Calculated properties

Measurements on GaP (F-43m) find a Young's modulus of 140 GPa. Measurements on GaP (zincblende, F-43m) find a shear modulus of 58 GPa (isotropic polycrystal average). r2SCAN gives 2H-GaP a shear modulus (Hill average) of 58.47 GPa, a Young's modulus (Hill average) of 143.6 GPa, an elastic constant C11 of 172.3 GPa, an elastic constant C12 of 54.46 GPa, an elastic constant C13 of 34.84 GPa and an elastic constant C33 of 199.8 GPa.